{"compound": "Sn6SiO8", "space_group": "F-43m", "system": "(100) surface, ending in half a plane of Sn over 2 O", "method": "r2SCAN", "outer atoms move out from slab middle (Sn) [Å]": -0.15}
{"compound": "AgGa(S0.75Se0.25)2", "space_group": "I-42d", "system": "random solid solution", "method": "r2SCAN", "mean nearest neighbour distances (Ag–S) [Å]": 2.55, "mean nearest neighbour distances (Ag–Se) [Å]": 2.67, "mean nearest neighbour distances (Ga–S) [Å]": 2.29, "mean nearest neighbour distances (Ga–Se) [Å]": 2.40}